Calculated properties

[HSE06-D3//r2SCAN+rVV10] SiMe3(NHSiMe3) adsorbed on hydroxylated α-Al2O3(0001), with 15.3 bridging OH per nm², coverage 0.73 per nm², intact (remark: not checked against measurements): E_slab+ads − E_slab − E_ads,free = -0.96 eV
[r2SCAN+rVV10] benzene adsorbed on α-cristobalite SiO2(101) with 2.4 OSiMe3 and 2.4 OH per nm², coverage 0.61 per nm², intact (remark: not checked against measurements; one of several forms of this termination): E_slab+ads − E_slab − E_ads,free = -0.49 eV
[rev-vdW-DF2//r2SCAN+rVV10] SiH3(NEt2) adsorbed on Si(100)-(2×1), with one H on each dimer atom, coverage 0.85 per nm², intact (remark: not checked against measurements): E_slab+ads − E_slab − E_ads,free = -0.43 eV
[rev-vdW-DF2] Al(CH3)3 on F-precovered Mo(110) (7.1 F/nm²), 1.12 nm² cell (remark: this method missed its lab check on clean surfaces; the layer rearranges into a higher form than its reference, and a lower one may exist): chemisorption or physisorption energy (negative if bound) = -1.46 eV
[r2SCAN+rVV10] SiH4 adsorbed on an amorphous HfO2 surface carrying 6.7 F per nm², coverage 0.84 per nm², intact (remark: not checked against measurements; one small patch, and a learned potential made the glass; the surface is metastable, as it has a lower form): E_slab+ads − E_slab − E_ads,free = -0.48 eV